First-principles data

pristine W(110), surface W atom (bonded to H and 10 W, and to 2 C of the adsorbate; 0.1 Å above the adsorbate-free surface's top heavy atom) beside reacted ZnEt2 (split into C2H5Zn (on W) and C2H5 (on W)), 0.88 nm⁻² coverage / r2SCAN+rVV10 (remark: other products may be lower) / bond length d(W-H) 2.05 Å / shortest W–W bond 2.74 Å / d_max(W–W) 3.18 Å / length of the shortest tungsten–carbon bond to the adsorbate 2.26 Å / maximum bond length r_max(W–C_ads) 2.52 Å